First-principles data

formula	space group	system	functional	remark	formation enthalpy [eV]
Y8PSe4S3	R-3m	neutral P-on-Se antisite (site 1 of 2), 32-atom cell, from the pure elements	r2SCAN meta-GGA	-	0.22
Ti5Ta3C4	R3m	neutral vacant C site (next to 2 Ta and 4 Ti), 24 atoms per supercell, pure elements as reference	TM	doubtful: it includes the strain energy of another functional's geometry	2.82
LaPdTl	P31m	neutral La-on-Pd antisite (9-fold site), 27 atoms per supercell, pure elements as reference	rev-vdW-DF2	doubtful: it includes the strain energy of another functional's geometry	3.12
HfPt4Se10	P-3m1	neutral Hf-on-Pt antisite (site 1 of 2), 45-atom cell, from the pure elements	HSE06+D3(BJ)	doubtful: it includes the strain energy of another functional's geometry	-2.59
Hf3C2Sb	P6_3/mmc	neutral vacant Hf site (3-fold site), 48 atoms per supercell, pure elements as reference	HSE06 hybrid DFT	doubtful: it includes the strain energy of another functional's geometry	4.26
Sr3Pt4Zn4	Immm	neutral Zn-on-Pt antisite (3-fold site), 33 atoms per supercell, pure elements as reference	DFT (PBEsol)	-	0.79
Pd2AuSn	P4/mmm	neutral Pd-on-Au antisite, 32-atom cell, from the pure elements	r2SCAN meta-GGA	-	-0.74
SrAuZn11	P-1	neutral vacant Zn site (next to 1 Au, 1 Sr and 12 Zn), 26 atoms per supercell, pure elements as reference	PET-OMat-S (machine-learned potential)	-	0.57
SnWMoS6	-	neutral vacant S site (next to 1 Sn and 2 W) in a sheet, 27 atoms per supercell, pure elements as reference	DFT (PBEsol)	-	2.51
Fr2AgSbCl6	Fm-3m	neutral vacant Fr site, 30 atoms per supercell, pure elements as reference	r2SCAN+D3(BJ)	-	4.56
Sc2PBi	R3m	neutral Bi interstitial, 28 atoms per supercell, pure elements as reference	r2SCAN meta-GGA	-	1.45
ZrTi2SnS8	P2/m	neutral Sn-on-Ti antisite (site 2 of 2), 24 atoms per supercell, pure elements as reference	DFT-LDA	doubtful: it includes the strain energy of another functional's geometry	2.92
Ti4TaRu3Al2	P4mm	neutral Ru-on-Al antisite (next to 4 Al, 2 Ru and 8 Ti), 40-atom cell, from the pure elements	PET-OMAD-S (machine-learned potential)	-	-0.95
Mg3Y3PdGa2	P31m	neutral Mg-on-Ga antisite, 27 atoms per supercell, pure elements as reference	PET-OMat-S (machine-learned potential)	-	1.66
ordered Sr0.2Ca0.8S	C2/m	neutral Li at an interstitial site, 30 atoms per supercell, pure elements as reference	r2SCAN+D4	-	1.12
Ta2W3S9Se	R3m	neutral vacant W site (site 1 of 3), 45 atoms per supercell, pure elements as reference	optB88-vdW	doubtful: it includes the strain energy of another functional's geometry	4.84
MgVRu2	P4/mmm	neutral Mg-on-vanadium antisite, 32 atoms per supercell, pure elements as reference	r2SCAN+rVV10	-	2.22
Mg3CdZn3O7	Cm	neutral O interstitial, 28 atoms per supercell, pure elements as reference	DFT (PBEsol)	-	1.24
ordered Mg0.25Cd0.5Zn0.25S	I-4	neutral Zn-on-Mg antisite, 32 atoms per supercell, pure elements as reference	N12	-	0.98
ordered In0.125Ga0.875P0.125Sb0.875	Cm	neutral vacant Sb site (site 1 of 7), 32 atoms per supercell, pure elements as reference	r2SCAN meta-GGA	-	2.65
stishovite (SiO2)	-	neutral vacant O site, O-rich environment, 24 atoms per supercell	PBEsol+D3(BJ)	doubtful: it includes the strain energy of another functional's geometry	6.71
Sr2PtPd3	R-3m	neutral H at an interstitial site, 24 atoms per supercell, pure elements as reference	r2SCAN+D3(BJ)-ATM	-	0.04
CuRhF6	R-3	neutral H at an interstitial site, 32 atoms per supercell, pure elements as reference	r2SCAN meta-GGA	-	-1.06
Ca2CdSbBi	Cmc21	neutral Cd vacancy, 30-atom cell, from the pure elements	PET-OMat-S+D3(BJ) (machine-learned potential)	-	1.20
BaTiRhP2	I-4m2	neutral vacant Ti site, 25 atoms per supercell, pure elements as reference	vdW-DF-C09	doubtful: it includes the strain energy of another functional's geometry	3.20
YPt3P	I4mm	neutral Y-on-Pt antisite (12-fold site), 25-atom cell, from the pure elements	PET-OMAD-S (machine-learned potential)	-	-0.04
PdF3	R-3c	neutral vacant F site, Pd-rich environment, 32 atoms per supercell	DFT (PBEsol)	-	0.86
Hf4GeC2S	P-6m2	neutral vacant Hf site (site 2 of 2), 32 atoms per supercell, pure elements as reference	r2SCAN meta-GGA	doubtful	4.62
Ge3BiGaTe6	Cm	neutral vacant Te site (site 2 of 6), 33 atoms per supercell, pure elements as reference	DFT-LDA	-	1.15
AuCr4GaS8	F-43m	neutral vacant Cr site, 28 atoms per supercell, pure elements as reference	r2SCAN meta-GGA	not the ground state	4.42
CaYAu2Ga4	Amm2	neutral Au-on-Ca antisite, 32-atom cell, from the pure elements	r2SCAN meta-GGA	-	2.59
Ni3O4	Cmmm	neutral O vacancy (5-fold site), 28-atom cell, O-rich	DFT (PBEsol)	doubtful: the cells may be in different spin or electronic states, so their differences needn't come from the stated change	0.89